Computed values

A Hf–Ge defect pair (HfAl–GeAl) in 2H-AlN (charge +1, spin 1/2, about C1 symmetry, nucleus: Ge with 4 N at 1.91 to 1.94 Å, part of the defect and with the most spin) was studied in DFT-HSE06 (remark: this charge is never the stable one; the isotropic part lacks core polarization), where its principal HFCC A(⁷³Ge), smallest in magnitude equals -110 MHz, its intermediate-magnitude principal value of the ⁷³Ge hyperfine tensor equals -110 MHz and its largest-magnitude principal value of the ⁷³Ge hyperfine tensor equals -137 MHz.
Within r2SCAN ΔSCF on r2SCAN+rVV10 geometries, a C atom (in CHO; bonded to H and O, and to O of the surface) of reacted CO (turned into CHO2 (with OH from the slab, on Ge)) on OH/H-terminated Ge(100)-(2×1) (one of each per dimer, all OH on the same side of the dimer row) (adsorbate coverage of 0.78 per nm²) (remark: not checked against measurements; other products may be lower) is found to have an initial-state component of the C 1s binding energy shift with respect to C bound to O in gaseous CO of 0.95 eV.
Ca on Al's site next to interstitial Cu in α-Al2O3 (R-3c) (charge +1, spin 1/2, about C1 symmetry, nucleus: O with 4 Al at 1.88 to 2.09 Å and 1 Cu at 2.02 Å, 2.02 Å from the atom with the most spin) was studied in DFT-HSE06, where its a_iso(¹⁷O) equals -12.5 MHz, its anisotropic ¹⁷O hyperfine coupling constant b (A∥ = a + 2b) equals -6.60 MHz, its ¹⁷O quadrupole coupling constant equals 1.79 MHz, its asymmetry of the EFG tensor equals 0.21, its Voronoi spin population of the atom equals 0.029 electrons and its local s-channel spin population (PAW-sphere projection) equals 0.002 electrons.
Nb-doped HfS2 (P3̅m1), 2.08% Nb_Hf, 3.1×10²⁰ cm⁻³ (bulk layered crystal, periodic array of neutral dopants, at the undoped r2SCAN+rVV10 lattice, site symmetry 2/m, no spin-orbit coupling) was studied in r2SCAN on r2SCAN+rVV10 geometries (remark: not checked against measurements; another form is close in energy, and other methods may prefer it; other states lie between the host-like edges), where its calculated Eg between filled and empty bands (doped supercell, sampled k-points) equals 0.274 eV.
An O atom (bonded to 1 In and 3 Ga at 1.91 to 2.18 Å) in amorphous In-Ga-Zn oxide (In:Ga:Zn = 2:3:1) (defect-free, quenched sample 8) was studied in DFT-r2SCAN (remark: such values missed their lab check; a learned potential made the glass), where its nuclear quadrupole coupling constant C_Q of ¹⁷O equals -2.82 MHz and its asymmetry ηQ of the quadrupole coupling tensor equals 0.31.
Tin atoms randomly occupying aluminum lattice sites in CuAl2 (No. 140) (concentration 37% on the aluminum sublattice, 24.8 per 100 sites overall, frozen ions, orientationally averaged) was studied in PBEsol + Kubo-Greenwood, where its residual (zero-temperature) resistivity equals 10.9 μΩ·cm and its specific residual resistivity of the defects ρ0/c equals 0.44 μΩ cm per % of sites.
Ta54Si36N10 with an amorphous structure (quenched from the melt, no thermal motion) was studied in PBEsol + Kubo-Greenwood (remark: the same calculation in r2SCAN missed its lab check on glasses; quenched so fast that a real film may be bonded otherwise; a learned potential made the glass), where its residual electrical resistivity ρ_res equals 180 μΩ·cm.
Within DFT-HSE06, a H–Ge defect pair (H_{i}–Ge_{Si}) in beta-Si3N4 (No. 176) (overall spin moment 1 μB when the defect charge is -2, 0 μB when it is -3, metastable arrangement when it is -3) (remark: it has rearranged away from the named sites; one charge is never the lowest (negative U); the pair isn't bound at some charges; such values missed their lab check) is found to have a photoluminescence linewidth at 0 K for recombination of a valence-band hole with the defect in charge state -3 of 0.60 eV.